Task: estimate the r2SCAN+rVV10 result for La4SiPTe2 (P2/m).
Answer: N(EF) 0.32 per eV per atom